First-principles data

Q: What does r²SCAN give for tetragonal ordered ZnSe<sub>0.5</sub>S<sub>0.5</sub> (P-4m2, tetragonal)?
A: The energy of mixing from ZnS and ZnSe in the F-43m structure is 10.47 meV/atom.